First-principles data

- brownmillerite-type Al2Ca2O5: r2SCAN theoretical density 3.50 g cm⁻³, E_hull (compound itself excluded from the hull) -2 meV/atom, cohesive energy of the solid 6.15 eV/atom; vs measured: density 3480 kg/m³ (orthorhombic, prepared at 2500 MPa, X-ray density)